elementary step SiHCl3* → SiHCl2* + Cl* on the Co/Si-terminated CoSi(100) surface precovered by 1.3 iPr-amd nm⁻², 1.56 nm² cell, iPr-amd: N,N'-diisopropylacetamidinate by harmonic transition-state theory on RPBE//rev-vdW-DF2 (remark: any barrier to entering the layer is left out; the saddle is mainly another motion than the bond's breaking) => log10 of the reaction probability per collision from the gas (300 °C, if the layer doesn't block it) -15.2
ordered In0.5Al0.5P (space group P-4m2), tungsten dopant on an indium site (W_In) by HSE06 => zero phonon line (hole capture at charge 0) 1.33 eV, relaxation energy (hole capture at charge 0) 0.22 eV, mean phonon energy (hole capture at charge 0) 36 meV, lower bound on the Huang Rhys factor (hole capture at charge 0) 6.2, classical barrier to nonradiative capture (hole capture at charge 0) 1.37 eV, emission peak if radiative (hole capture at charge 0) 1.10 eV
Ruddlesden-Popper Sr5Ti4O13 with Ti-site Zr substitution (x = 1/2 per formula unit), C2 crystal, free of mechanical stress by r2SCAN+rVV10 (remark: not checked against measurements) => effective coordination number of Ti 6, largest displacement of Ti from its ideal site 0.13 Å, mean bond length of Zr 2.066 Å, shortest bond of Zr 2.063 Å, effective coordination number of Zr 6, largest displacement of Zr from its ideal site 0.01 Å
the aqueous cleavage of the Si-C bond of Si(OH)2-CH2 in the ring Si(OH)2CH2(SiH2CH2) (a cluster model of SiC or SiCO) by acid hydrolysis with H3O⁺, 3 further explicit waters, etchant at 1 mol/L, direct path with no adduct by ωB97M-V/C-PCM//B3LYP-D4 (remark: this method missed its lab check; probably too high, as the hydronium must stay beside the bond) => Gibbs energy of the reactant complex relative to the separated reactants (25 °C) 32.2 kJ/mol, Gibbs energy of the transition state relative to the separated reactants (Si-O forms, Si-C breaks and H transfer, 25 °C) 111.8 kJ/mol, Gibbs energy of the product complex relative to the separated reactants (25 °C) -127.8 kJ/mol
N at a subsurface interstitial site of Al-terminated NiAl(100), 7 N adatoms per cell (10.6 nm⁻²), the most weakly bound one moved to its preferred site between 2.15 and 4.3 Å deep while the rest remain adsorbed by rev-vdW-DF2 => vibrational frequency of N in the fixed host (lowest of three modes) 456 cm⁻¹, vibrational frequency of N in the fixed host (middle of three modes) 477 cm⁻¹, vibrational frequency of N in the fixed host (highest of three modes) 539 cm⁻¹
amorphous In-Zn mixed oxide with a molar In-to-Zn ratio of 1:1, In atom (bonded to 6 O; 3.99 Å from the defect) at interstitial H (charge -1; as a hydroxyl; nearest metals Zn at 2.5 Å, Zn at 2.5 Å, In at 2.6 Å, In at 2.9 Å and In at 3.1 Å) by LAK on r2SCAN geometries (remark: such values missed their lab check, which had only other elements; a learned potential made the glass; it may ionize in a larger cell; metals trap two of the electrons, and in HSE06 such forms are almost never as stable as charge +1; includes a lasting rearrangement of the glass) => quadrupole coupling C_Q of ¹¹⁵In 206 MHz
silicon (space group Fd-3m), N dopant on the Si lattice site at the Shockley partial with 90° between its line and Burgers vector, Burgers vector 1/6⟨112⟩, line along ⟨110⟩, glide plane (111), core structure: glide set, with the single-period reconstruction, one defect per 15.4 Å of line by HSE06 on r2SCAN geometries (remark: not checked against measurements) => most stable charge state (at the core, Fermi level at mid-gap) 0.00 e, most stable charge state (in the bulk, Fermi level at mid-gap) 0.00 e, transition level above the bulk valence band (+1/0, at the core) 0.43 eV, transition level above the bulk valence band (0/-1, at the core) 0.63 eV, transition level above the bulk valence band (+1/0, in the bulk) 0.45 eV, transition level above the bulk valence band (0/-1, in the bulk) 0.94 eV
adsorbate-free W(110), band of the C-H stretch of CH bonded to two C and Ru (5 modes per cell) at the reacting site after the step RuCp2 → Ru(C5H5)* + C5H5*, computational cell 1.1 nm² in area by r2SCAN+rVV10 (remark: the product may have lower forms) => mean length of the stretching bonds 1.081 Å, Cartesian force constant between the bond's two atoms (along the bond) 33.9 eV/Å²
reaction MoCp2Cl2* → MoCp2Cl* + Cl* on Mo(110) precovered with 3.4 C2H5 per nm², slab area 1.75 × 10⁻¹⁴ cm² per cell by rev-vdW-DF2 (remark: this method missed its lab check on clean surfaces' barriers; an adsorbed state may be short-lived; it may split as it lands) => activation barrier from the adsorbed reactant 0.25 eV
elementary step AlCl3* → AlCl2* + Cl* on the Cl-precovered (8.6 per nm²) Al-terminated Al3Ta(110) surface, slab area 1.4 × 10⁻¹⁴ cm² per cell by harmonic transition-state theory on r2SCAN+rVV10//rev-vdW-DF2 (remark: the same calculation in rev-vdW-DF2 missed its lab check on clean surfaces' barriers; the surface itself rearranges; the layer rearranges into a higher form than its reference, and a lower one may exist; an adsorbed state may be short-lived; the layer has a lower arrangement that the search missed; the barrier may be far too high, as the path may not begin at the reactant's lowest pose; may include a further rebuilding of the surface; no saddle, and the path may rise further; may be too fast, as any rise to the separated fragments isn't counted; the reactant is unbound in this method, so this means little) => log10 of the forward rate constant in s⁻¹ (200 °C) 3.0, log10 of the forward rate constant in s⁻¹ (300 °C) 4.4, log10 of the forward rate constant in s⁻¹ (400 °C) 5.4
H atom in an interstitial position near the boundary between nitrided SiO2 and 4H-SiC polar faces, d = 0.3 Å into a-SiO2 from interface #2, 4H-SiC(000-1) (C face)/SiO2 (nitrided), CN = 1 (to N) for q = +1, CN = 1 (to C) for q = -1 by HISS (remark: one site in one model; a metastable level in HSE06; includes a wider rearrangement of the stack; its rebonding leaves an atom further out short of a bond; the same calculation in HSE06 missed its lab check) => transition level above valence band of 4H-SiC (+1/0) 1.82 eV, transition level above valence band of 4H-SiC (0/-1) 1.92 eV
Ni solute at the Σ7(321)[-111] STGB of fcc Cu, substitutional at the most open Cu site, one solute per 0.96 nm² by r2SCAN (remark: this method missed its lab check) => segregation energy from a substitutional site in bulk Cu (negative if bound) 0.16 eV